First-principles data

CoFeBeSi(1 1 0) surface (space group F-43m), 9.4-Å-thick slab by LDA (remark: doubtful) => DOS within ~0.2 eV of E_F 0.798 states/eV per atom
rock-salt InN(0 0 1) surface, 7.0-Å-thick slab by revPBE+D3(BJ) => DOS within ~0.2 eV of E_F 0.120 states/eV per atom
SnGe (space group P63mc) by PBEsol => DOS within ~0.2 eV of E_F 0.039 states/eV per atom
CoNiGeSi (space group Pmm2), (110) surface, 4.4 Å film by PBEsol => DOS within ~0.2 eV of E_F 0.839 states/eV per atom
ZnAgCa2(0 1 0) surface (space group Amm2), 6.1-Å-thick slab by PBE => DOS within ~0.2 eV of E_F 0.827 states/eV per atom
Li2ZnGe (space group F-43m), (110) surface, 8.6 Å film by PBEsol => DOS within ~0.2 eV of E_F 0.102 states/eV per atom
TiSSe (space group P3m1), sheet, 1 layer by PBE+D3(BJ) => DOS within ~0.2 eV of E_F 0.264 states/eV per atom
BiY2O2(1 0 1) surface (space group I4/mmm), 3.7-Å-thick slab by r2SCAN => DOS within ~0.2 eV of E_F 0.340 states/eV per atom
W, (110) film, about 9 Å thick by LDA+SOC => DOS within ~0.2 eV of E_F 0.721 states/eV per atom
Al (space group Fm-3m), (001) surface, 8.0 Å film by PBEsol (remark: doubtful) => DOS within ~0.2 eV of E_F 0.461 states/eV per atom
C16 CuAl2 by PBEsol => DOS within ~0.2 eV of E_F 0.339 states/eV per atom
orthorhombic PtSi(0 0 1) surface (space group Pnma), 9.0-Å-thick slab by PBEsol => DOS within ~0.2 eV of E_F 0.405 states/eV per atom
NiPdCoFe3 (space group Amm2) by r2SCAN+rVV10 => DOS within ~0.2 eV of E_F 0.857 states/eV per atom, degree of spin polarisation around E_F -68.34 %, maximum spin magnetic moment on a single atom 3.134 μ_B
CuAuSb2(10-10) surface (space group P-3m1), 15.1-Å-thick slab by PBEsol => DOS within ~0.2 eV of E_F 0.332 states/eV per atom
ZrGeSb(1 0 0) surface (space group P4/nmm), 9.5-Å-thick slab by PBEsol (remark: doubtful) => DOS within ~0.2 eV of E_F 0.575 states/eV per atom
Sn2PdAu(11-20) surface (space group P-3m1), 8.4-Å-thick slab by PBE => DOS within ~0.2 eV of E_F 0.548 states/eV per atom